First-principles data

PBEsol run on monoclinic CdAlSiN₃ in P2₁, monoclinic, +3% (100) biaxial strain, out-of-plane dimension fixed finished: lowest optical phonon at the zone centre (negative if imaginary) = 103.1 cm⁻¹
PBEsol run on rhombohedral ordered Ga₀.₇₅Al₀.₂₅P₀.₅Sb₀.₅ in R3m, rhombohedral finished: volume = 24 Å³/atom